Calculated properties

Formula & Symmetry & Functional & Formation energy [eV/atom] \\
\hline
ZnBa4O & Cmcm & r²SCAN & -0.96 \\